Computed values

| crystal | system | method | remark | stable charge state at the VBM of GaAs [e] | stable charge state at the CBM of GaAs [e] |
|---|---|---|---|---|---|
| an As vacancy with added 2 H near the interface of Al2O3 on As-terminated GaAs(001) | 0.7 Å into the GaAs from interface 1, the upper As-terminated (001) face of GaAs against Al2O3 | TASK | one site in one model; shallow levels aren't counted | 1 | -1 |